Computed values

Calculations on the neutral H interstitial (H_{i}) in F6LiPdRb (P312) (27-atom simulation cell) with HSE06 yield a largest shift of a host atom of 0.631 Å.

Calculations on a Bi substitutional on Si (BiSi) in Mg2SiTe4 (I-42m) (1/8 substitution) with r²SCAN+D3(BJ)-ATM yield a substitution energy of 0.9 eV.